[transition-state theory on PBEsol with r²SCAN+rVV10's prefactor] single W atom adsorbed on a pseudomorphic Re bilayer on Ru(0001) (remark: not checked against measurements; the added element's arrangement is assumed): hop frequency per pathway in the easiest direction at 25 °C = 140000 s⁻¹, hop frequency per pathway in the easiest direction at 100 °C = 4e+06 s⁻¹, hop frequency per pathway in the easiest direction at 250 °C = 1.7e+08 s⁻¹, hop frequency per pathway in the easiest direction at 400 °C = 1.4e+09 s⁻¹
[transition-state theory on PBEsol with r²SCAN+rVV10's prefactor] single adsorbed silver atom on (111)-oriented iridium strained 1.5% in biaxial tension (remark: not checked against measurements): hop frequency per pathway in the easiest direction at 25 °C = 1.1e+10 s⁻¹, hop frequency per pathway in the easiest direction at 100 °C = 2.9e+10 s⁻¹
[transition-state theory on RPBE with r²SCAN+rVV10's prefactor] Nb_1 on W(100) (remark: the same calculation in r2SCAN+rVV10 missed its lab check on barriers): hop frequency per pathway in the easiest direction at 25 °C = 7.9e-15 s⁻¹, hop frequency per pathway in the easiest direction at 100 °C = 1.8e-09 s⁻¹, hop frequency per pathway in the easiest direction at 250 °C = 0.0024 s⁻¹, hop frequency per pathway in the easiest direction at 400 °C = 5.9 s⁻¹
[transition-state theory on RPBE with r²SCAN+rVV10's prefactor] single Co atom adsorbed on a pseudomorphic Rh bilayer on Cu(111) (remark: not checked against measurements; probably depends on the cell's size; the added element's arrangement is assumed; the prefactor is assumed, and may be tenfold off; only a scale, as the barrier is under 3 kT): hop frequency per pathway in the easiest direction at 400 °C = 2.3e+11 s⁻¹
[transition-state theory on HSE06//r²SCAN+rVV10 with r²SCAN+rVV10's prefactor] single Al adatom on monolayer h-BN under 1.5% of biaxial tension (remark: the same calculation in r2SCAN+rVV10 missed its lab check on barriers; only a scale, as the barrier is under 3 kT): hop frequency per pathway in the easiest direction at 25 °C = 1.5e+12 s⁻¹, hop frequency per pathway in the easiest direction at 100 °C = 1.7e+12 s⁻¹, hop frequency per pathway in the easiest direction at 250 °C = 2e+12 s⁻¹, hop frequency per pathway in the easiest direction at 400 °C = 2.1e+12 s⁻¹
[transition-state theory on r²SCAN+rVV10] adsorbed Pt monomer on compressively strained Ag(111) (3%, biaxial) (remark: not checked against measurements; only a scale, as the barrier is under 3 kT): hop frequency per pathway in the easiest direction at 25 °C = 2e+11 s⁻¹, hop frequency per pathway in the easiest direction at 100 °C = 2.9e+11 s⁻¹, hop frequency per pathway in the easiest direction at 250 °C = 4.5e+11 s⁻¹, hop frequency per pathway in the easiest direction at 400 °C = 5.8e+11 s⁻¹
[transition-state theory on RPBE with PBEsol's prefactor] adsorbed Ni monomer on compressively strained Ti(0001) (1.5%, biaxial) (remark: not checked against measurements; only a scale, as the barrier is under 3 kT): hop frequency per pathway in the easiest direction at 400 °C = 1.9e+11 s⁻¹
[transition-state theory on RPBE] single adsorbed platinum atom on (0001)-oriented cobalt strained 3% in biaxial tension (remark: not checked against measurements): hop frequency per pathway in the easiest direction at 25 °C = 3.2e+09 s⁻¹, hop frequency per pathway in the easiest direction at 100 °C = 1.1e+10 s⁻¹, hop frequency per pathway in the easiest direction at 250 °C = 4.7e+10 s⁻¹
[transition-state theory on r²SCAN+rVV10] a single Sn adatom on bare α-Al2O3(0001) (remark: this method missed its lab check on barriers): hop frequency per pathway in the easiest direction at 25 °C = 690000 s⁻¹, hop frequency per pathway in the easiest direction at 100 °C = 1.3e+07 s⁻¹, hop frequency per pathway in the easiest direction at 250 °C = 3.5e+08 s⁻¹, hop frequency per pathway in the easiest direction at 400 °C = 2.2e+09 s⁻¹
[transition-state theory on PBEsol with r²SCAN+rVV10's prefactor] Sn_1 on Ta(100) (remark: the same calculation in r2SCAN+rVV10 missed its lab check on barriers): hop frequency per pathway in the easiest direction at 25 °C = 3.6e-16 s⁻¹, hop frequency per pathway in the easiest direction at 100 °C = 1.5e-10 s⁻¹, hop frequency per pathway in the easiest direction at 250 °C = 0.00040 s⁻¹, hop frequency per pathway in the easiest direction at 400 °C = 1.4 s⁻¹
[transition-state theory on r²SCAN+rVV10] Mg_1 on Os(0001) (remark: this method missed its lab check on barriers): hop frequency per pathway in the easiest direction at 25 °C = 5.2e+10 s⁻¹, hop frequency per pathway in the easiest direction at 100 °C = 1.2e+11 s⁻¹
[transition-state theory on RPBE with r²SCAN+rVV10's prefactor] Ga_1 on Pt(111) (remark: the same calculation in r2SCAN+rVV10 missed its lab check on barriers; only a scale, as the barrier is under 3 kT): hop frequency per pathway in the easiest direction at 250 °C = 1.3e+11 s⁻¹, hop frequency per pathway in the easiest direction at 400 °C = 2.6e+11 s⁻¹
[transition-state theory on PBEsol] one adsorbed Na atom on the bare (10-10) surface of GaN (remark: the same calculation in r2SCAN+rVV10 missed its lab check on barriers; the prefactor is assumed, and may be tenfold off; only a scale, as the barrier is under 3 kT): hop frequency per pathway in the easiest direction at 250 °C = 1.2e+12 s⁻¹, hop frequency per pathway in the easiest direction at 400 °C = 2.5e+12 s⁻¹
[transition-state theory on PBEsol with r²SCAN+rVV10's prefactor] a single Au adatom on monolayer 1T-PtSe2 (remark: the same calculation in r2SCAN+rVV10 missed its lab check on barriers): hop frequency per pathway in the easiest direction at 25 °C = 1.1e+09 s⁻¹, hop frequency per pathway in the easiest direction at 100 °C = 4.5e+09 s⁻¹, hop frequency per pathway in the easiest direction at 250 °C = 2.2e+10 s⁻¹, hop frequency per pathway in the easiest direction at 400 °C = 5.2e+10 s⁻¹
[transition-state theory on r²SCAN+rVV10] Os_1 on Rh(100) (remark: this method missed its lab check on barriers; the program warned about an electronic state): hop frequency per pathway in the easiest direction at 25 °C = 1.3e-11 s⁻¹, hop frequency per pathway in the easiest direction at 100 °C = 6.1e-07 s⁻¹, hop frequency per pathway in the easiest direction at 250 °C = 0.13 s⁻¹, hop frequency per pathway in the easiest direction at 400 °C = 120 s⁻¹
[transition-state theory on r²SCAN+rVV10] single adsorbed iridium atom on (111)-oriented aluminum strained 1.5% in biaxial tension (remark: not checked against measurements; the adatom is metastable, as it's lower once it enters or rearranges the surface; it's partly embedded in the top layer; the prefactor is assumed, and may be tenfold off): hop frequency per pathway in the easiest direction at 25 °C = 5.5e+07 s⁻¹, hop frequency per pathway in the easiest direction at 100 °C = 7.1e+08 s⁻¹, hop frequency per pathway in the easiest direction at 250 °C = 1.4e+10 s⁻¹, hop frequency per pathway in the easiest direction at 400 °C = 8.1e+10 s⁻¹